Within r2SCAN+rVV10, UAs2S6 in P42/m is found to have a volume per atom of 26.6 Å3/atom.
Within r2SCAN, CoPtP in P4/nmm is found to have a volume per atom of 12.5 Å3/atom.
Within r2SCAN+rVV10, Ba2BeNpSe5 in Cmc21 is found to have a volume per atom of 28.4 Å3/atom.
Ni9ZnSb2 in P4/mmm was studied in r2SCAN, where its volume per atom equals 12.0 Å3/atom.
Within r2SCAN+U, LiAgCuCl4 in Imma is found to have a volume per atom of 21.2 Å3/atom.
Within r2SCAN, TiRu4Al3 in I4/mmm is found to have a volume per atom of 13.6 Å3/atom.
TaCoP2 in Pnma was studied in r2SCAN, where its volume per atom equals 13.4 Å3/atom.
Within r2SCAN+U, Ba2NpRuO6 in Fm-3m is found to have a volume per atom of 14.8 Å3/atom.
BaLaBiFeO6 in Cm was studied in r2SCAN+U, where its volume per atom equals 14.3 Å3/atom.
Within r2SCAN, Fe2Pd8Pt in C2/m is found to have a volume per atom of 14.6 Å3/atom.
Mg2Ir in Cmcm was studied in r2SCAN, where its volume per atom equals 16.1 Å3/atom.
RbBa2PuO6 in P21/c was studied in r2SCAN, where its volume per atom equals 18.5 Å3/atom.